Cr6O11 (P-1) by a test of r²SCAN+U's magnetic order (no splitting calculated) (remark: not an altermagnet) => mean AM spin splitting at the HSE06 level 0.000 eV
Mn2Sn3O8 (manganese tin oxide) (No. 186) by a test of r²SCAN's magnetic order (no splitting calculated) (remark: not an altermagnet) => mean AM spin splitting at the HSE06 level 0.000 eV
CrF3 (chromium(III) fluoride) (No. 74) by a study of an altermagnet's splitting in HSE06 (with r²SCAN+U's k-mesh correction) (remark: from a coarse k-mesh) => mean AM spin splitting at the HSE06 level 0.014 eV
SrV4O8 (strontium vanadium oxide) (No. 12) by a test of r²SCAN+U's magnetic order (no splitting calculated) (remark: not an altermagnet) => mean AM spin splitting at the HSE06 level 0.000 eV
Sr2CoGe2O7 (P-421m) by HSE06 hybrid DFT => mean AM spin splitting at the HSE06 level 0.000 eV
Sr2MnSi2O7 (P-421m) by HSE06 hybrid DFT => mean AM spin splitting at the HSE06 level 0.000 eV
orthoferrite TbFeO3 by HSE06 hybrid DFT => mean AM spin splitting at the HSE06 level 0.015 eV
CuZnP2O7 (C2) by a test of r²SCAN+U's magnetic order (no splitting calculated) (remark: not an altermagnet) => mean AM spin splitting at the HSE06 level 0.000 eV